Task: estimate the transition-state theory on RPBE with r2SCAN+rVV10's prefactor result for an isolated Cu adatom on Cu(100) biaxially stretched by 1.5% (remark: not checked against measurements).
Answer: hopping rate per path in the easiest direction at 25 °C 2700 s⁻¹, hopping rate per path in the easiest direction at 100 °C 180000 s⁻¹, hopping rate per path in the easiest direction at 250 °C 2.3e+07 s⁻¹ and hopping rate per path in the easiest direction at 400 °C 3.3e+08 s⁻¹